With r2SCAN+rVV10, we obtain for Ba,Mo co-doped antipolar orthorhombic Pbca ZrO2 with 6.25% Ba and 6.25% Mo on the cation sites (stress-free, Zr28Ba2Mo2O64 SQS supercell, one configuration) a mean Bader charge of Ba of 1.55 e, a mean Bader charge of Zr of 2.68 e, a mean Bader charge of Mo of 2.85 e and a mean Bader charge of O of -1.31 e.
Calculations on c-SrTiO3:Ce (Pm-3m) with Ce_Ti on 12.5% of Ti sites, 2.1×10²¹ cm⁻³ (periodic dopants in charge state q = 0, undoped lattice parameters from r2SCAN, w/o SOC) with LAK on r2SCAN geometries (remark: not checked against measurements; forms that distort the whole host were lower) yield a number of free carriers per dopant in the host's bands of 0.00.
With r2SCAN, we obtain for a Zn atom (bonded to 5 O at 1.94 to 2.41 Å) in a-Ga-Zn-O (cation ratio Ga:Zn = 1:5) (defect-free quenched configuration #7) (remark: such values missed their lab check; a learned potential made the glass) a quadrupole coupling C_Q of ⁶⁷Zn of 28.6 MHz and a field-gradient asymmetry η of 0.72.
Calculations on a zirconium–aluminum defect pair (Zr_Y–Al_Y) in bixbyite Y2O3 (charge +1, C1 symmetry, local vibrational mode: the 2nd highest of 2 found about its light atoms, mostly of atoms other than the defect's Al) with r2SCAN (remark: the structure may be metastable in r2SCAN) yield a share of the mode's kinetic energy (on an O 1.82 Å from the defect's Al) of 0.50, a share of the mode's kinetic energy (on an O 1.81 Å from the defect's Al) of 0.15, a share of the mode's kinetic energy (on the defect's Al) of 0.10 and a share of the mode's kinetic energy (on an O 1.91 Å from the defect's Al) of 0.09.
Calculations on a Si vacancy–H complex near the Si4O5N2/Si(001) interface (1.0 Å on the silicon side of interface no. 1) with HSE06 (remark: one site in one model; the passivant doesn't stay bonded at the defect; the defect moves or rebonds away from this site; not checked against measurements) yield a passivation reaction energy (negative if exothermic) exchanging atoms with H2 molecules (Fermi level at mid-gap of Si) of -1.12 eV.
Calculations on an ordered monolayer of the carboxylic acid C13H23F3O2 (R-COOH → RCOO* + ½ H2, R = 12,12,12-trifluorododecyl) on clean Pt(111) (4.28 molecules per square nanometre, with 2 in the computational cell) with rev-vdW-DF2 (remark: not checked against measurements) yield a reaction energy per molecule (from the uncoated surface and the gas, negative if favourable) of -1.21 eV, a reaction energy per area (from the uncoated surface and the gas, negative if favourable) of -5.2 eV/nm² and a work function of the uncoated surface of 5.99 eV.
With RPBE + harmonic transition-state theory on rescaled rev-vdW-DF2 geometries and vibrations, we obtain for inward diffusion of B at the Cu(110) surface (1.8 B atoms/nm², from its most stable site up to 2.15 Å deep to that 2.15 to 4.3 Å deep) (remark: not checked against measurements; a host atom moved far off its site) a log10 of the rate constant in s⁻¹ (200 °C) of 3.7, a log10 of the rate constant in s⁻¹ (300 °C) of 5.3 and a log10 of the rate constant in s⁻¹ (400 °C) of 6.4.
Calculations on an excess argon atom in a-Ta2N (in one cell, at the most stable site, with nearby atoms Ta 2.55, N 2.60, Ta 2.64, N 2.65, Ta 2.69, N 2.73, N 2.80, Ta 3.01, Ta 3.05, Ta 3.20 Å away, without zero-point energy) with r2SCAN (remark: not checked against measurements; a most stable site has a host atom moved to another place, and a lower one may have been missed; a learned potential made the glass) yield a solution energy at the most stable site (per atom, from Ar gas) of 3.92 eV.
With r2SCAN molecular dynamics, we obtain for one impact of a neutral 50 eV Kr atom on fluorinated monoclinic HfO2(-111) surface with 18.3 F atoms per nm² (normal incidence, impact parameters 1.14 Å to F (1.0 Å above the surface) and 1.30 Å to Hf (0.5 Å below), slab at 0 K, depth measured from the topmost host atom, positive inward) (remark: one trajectory, not a mean) a kinetic energy of the slab (at 1.2 fs) of 0.00 eV, a kinetic energy of the slab (at 7.3 fs) of 0.00 eV, a kinetic energy of the slab (at 13.4 fs) of 0.05 eV, a kinetic energy of the slab (at 19.6 fs) of 1.39 eV, a kinetic energy of the slab (at 26.4 fs) of 7.24 eV and a kinetic energy of the slab (at 34.1 fs) of 6.78 eV.
With HSE06, we obtain for Cd on Ga's site next to Zn on Ga's site in wurtzite GaN [P63mc] (charge 0, spin 1, about C1 symmetry, nucleus: Ga with 4 N at 1.93 to 1.95 Å, 4.8 Å from the atom with the most spin) (remark: the isotropic part lacks core polarization) a principal ⁶⁹Ga hyperfine value (smallest in size) of -42.1 MHz, a principal ⁶⁹Ga hyperfine value (middle in size) of -44.6 MHz and a principal ⁶⁹Ga hyperfine value (largest in size) of -44.9 MHz.
With optB88-vdW//rev-vdW-DF2, we obtain for the reaction Al(CH3)* → Al* + CH3* on Al-terminated Al3Ta(110) precovered with 17.2 Al per nm² (1.4 nm² of surface per periodic cell) (remark: this method puts whole depositions too far uphill; the surface itself rearranges) a reaction energy (each species adsorbed separately) of 0.38 eV.
With DD-r2SCAN, we obtain for C on Si's site next to S on O's site in α-quartz SiO2 [P3221] (in its lowest form at each charge) (remark: the supercell may bias an open shell's anisotropy; not checked against measurements) a lowest principal value of the elastic dipole (positive if it expands the crystal) (charge +1, Fermi level at the valence band top) of -8.7 eV, a middle principal value of the elastic dipole (positive if it expands the crystal) (charge +1, Fermi level at the valence band top) of -5.6 eV and a highest principal value of the elastic dipole (positive if it expands the crystal) (charge +1, Fermi level at the valence band top) of 13.6 eV.
Calculations on aqueous [Bi(C2O4)(OH)(H2O)3] (pentagonal pyramidal, singlet, ligand bound by 2 carboxyl O; ligand, in any protonation state: oxalate) with B3LYP-D4/C-PCM with 12 explicit outer waters yield a mean bond length from Bi to the ligand's carboxyl O of 2.407 Å, a mean bond length from Bi to hydroxide of 2.144 Å, a mean bond length from Bi to water of 2.525 Å, a number of hydrogen bonds donated to the outer waters of 6 and a number of hydrogen bonds accepted from the outer waters of 5.
With r2SCAN, we obtain for an In atom (bonded to 5 O; 3.75 Å from the defect) at an O vacancy holding one H (charge +1; as H on metal; the missing O was bonded to 4 In; nearest metals In at 2.0 Å, In at 2.2 Å, In at 2.2 Å, In at 2.3 Å and Ga at 3.3 Å) in amorphous multicomponent oxide with In, Ga and Zn cations in a mole ratio of 3:2:1 (remark: such values missed their lab check, which had only other elements; a learned potential made the glass) a quadrupole coupling C_Q of ¹¹⁵In of 253 MHz and a field-gradient asymmetry η of 0.70.
Calculations on a zinc–gallium defect pair (Zn_Al–Ga_Al) in corundum (Al2O3) (charge -1, atom: Ga with 6 O at 1.87 to 2.11 Å, part of the defect) with r2SCAN yield a Bader charge of Ga (ground state) of 1.99 e.
With r2SCAN on r2SCAN+rVV10 geometries, we obtain for a surface O atom (bonded to H and 2 La, and to Ta of the adsorbate; donating an H bond to O; 0.1 Å below the adsorbate-free surface's top heavy atom) beside the adsorbed product of the step O-H* + O-Ta(NMe2)4* → (O)2Ta(NMe2)3* + HNMe2 (earlier: Ta(NMe2)5 binds at O-H and loses NMe2 as HNMe2) on hydroxylated hexagonal La2O3(0001), with 10.0 OH per nm² (coverage 0.83 per nm²) (remark: one of several forms of this termination; the surface is metastable, as it has a lower form; the product may have lower forms; a little less sure, as it converged slowly) a Bader charge of O (with the core hole, counting its charge) of -0.84 e.
With PBEsol on r2SCAN+rVV10 geometries, we obtain for a short-circuited TiN(111)/Hf0.5Zr0.5O2(001)/TiN(111) capacitor with a polar Pca2_1 film and Ti-terminated electrodes (8 cation planes thick, ordered alloy, rock-salt TiN strained to fit the film, single domain, polarization counted from cubic fluorite, with Sn in place of all the outermost cations at its top interface, at the top electrode) (remark: the same calculation in r2SCAN+rVV10 missed its lab check; an interface reacted; includes any change in the interface's bonding) a change in the electron barrier on polarization switching (pointing away from the electrode minus toward it) of 0.74 eV.
With RPBE on r2SCAN geometries, we obtain for a tin substitutional on tantalum (Sn_Ta) in tetragonal Ta4N5 [I4/m] (remark: not checked against measurements) a solution energy (against bulk Sn and bulk Ta) of 5.17 eV.
With HSE06 on r2SCAN geometries, we obtain for an O atom (bonded to 2 Ga and 1 Zn; 2.97 Å from the defect) at an O vacancy (charge 0; the missing O was bonded to 2 Ga and 2 Zn; nearest metals Ga at 1.5 Å, Zn at 1.5 Å, Ga at 1.9 Å, Zn at 2.9 Å and Ga at 3.5 Å) in amorphous Ga-Zn oxide (Ga:Zn = 1:2) (remark: such values missed their lab check; a learned potential made the glass) a quadrupole coupling C_Q of ¹⁷O of 4.70 MHz.
Calculations on a tin–selenium defect pair (Sn_Si–Se_Si) in Si-I (charge +1, spin 1/2, about C3v symmetry, nucleus: Si with 4 Si at 2.35 to 2.36 Å, 5.81 Å from the atom with the most spin, mean of 3 alike) with PBEsol on HSE06 geometries (remark: probably depends on the cell's size; the isotropic part lacks core polarization) yield an isotropic ²⁹Si hyperfine coupling a of -15.4 MHz and an axial ²⁹Si hyperfine coupling b (A∥ = a + 2b) of -0.36 MHz.
Calculations on the reaction Ir(CH2CHCHCH2)(Cp)* + O* → Ir(CH2CHCHCH2)* + cyclo[CH(O)CHCHCHCH]* on Ir(111) precovered with 7.4 O per nm² (1.61 nm² of surface per periodic cell) with optB88-vdW//rev-vdW-DF2 (remark: the same calculation in rev-vdW-DF2 missed its lab check on clean surfaces' barriers; the barrier may be too high, as the path starts above the reactants' lowest state; the path may rise further; only an estimate, as no saddle converged) yield an activation barrier from the separately adsorbed reactants of 2.35 eV.
Calculations on the acid (H3O⁺) hydrolysis of the Hf–O bond of the Hf silicate cluster model Hf(OSiH3)2(OH)–OSiH3 in water (hydrolysis in 1 M etchant with 3 extra explicit solvent waters) with ωB97M-V/SMD//B3LYP-D4 (remark: this method missed its lab check; the metal has fewer neighbors than in many solids, so may react far more easily than its film; the metal may hold too few waters; ωB97M-V's barriers on metals are below measured ones; forms with a further bridge, which can be much lower, were left out) yield a Gibbs energy barrier at 25 °C (largest rise from the reactants or any minimum reached first) of 56.3 kJ/mol and a log10 of the Eyring rate per bond in s⁻¹ (25 °C, 1 mol/L of etchant) of 2.9.
Calculations on a surface Al atom (bonded to 3 N and F; 1.8 Å below the adsorbate-free surface's top heavy atom) beside intact adsorbed TiCl4 on AlN(0001) surface with three F atoms per four surface Al atoms (1.00 nm⁻² coverage) with r2SCAN+rVV10 (remark: the slab has an unscreened polarization field; a bond of the surface opens) yield a shortest bond length Al-N of 1.86 Å, a longest bond length Al-N of 1.91 Å and a bond length Al-F of 1.93 Å.
Calculations on an O atom (bonded to 4 In at 2.08 to 2.31 Å) in a-In-Zn-O (cation ratio In:Zn = 2:1) (defect-free quenched configuration #8) with HSE06 on r2SCAN geometries (remark: such values missed their lab check; a learned potential made the glass) yield a quadrupole coupling C_Q of ¹⁷O of -3.14 MHz.